## TiV₄W (F-43m)
DFT (PBEsol) results
remark: without LO-TO splitting
highest-frequency Γ mode without LO–TO splitting: 401 cm-1

## F (R-3m), at 6 GPa
BLYP+D3 results
remark: doubtful: the pseudopotential, basis or grid may have caused an error; without LO-TO splitting
highest-frequency Γ mode without LO–TO splitting: 897 cm-1

## D019 Zr₃Al
DFT (r2SCAN) results
remark: without LO-TO splitting
highest-frequency Γ mode without LO–TO splitting: 264 cm-1

## C54 TiSi₂, uniaxial strain ε = +1.2% along [100]
HSEsol results
remark: without LO-TO splitting
highest-frequency Γ mode without LO–TO splitting: 457 cm-1